Simulation summary

Q: What does PBEsol on HSE06 geometries give for a titanium–lithium defect pair (TiAl–LiAl) in wurtzite AlN (charge +1, spin 1, about C1 symmetry, nucleus: N with 3 Al at 1.89 to 1.90 Å and 1 Li at 2.28 Å, 3.45 Å from the atom with the most spin) (remark: the ground state is unsure)?
A: The isotropic ¹⁴N hyperfine coupling a is 6.46 MHz, the axial ¹⁴N hyperfine coupling b (A∥ = a + 2b) is 12.4 MHz, the quadrupole coupling eQVzz/h of ¹⁴N is 3.82 MHz and the net spin on the atom (in its Voronoi cell) is 0.550 electrons.